DFT results

[G0W0 from r2SCAN] LiMg2GaS4 [I-42m]: calculated Eg^G₀W₀ = 5.29 eV
[r2SCAN+rVV10] Y5SiTe4 [I4/m]: shear modulus of elasticity = 36 GPa, modulus of elasticity in tension = 92 GPa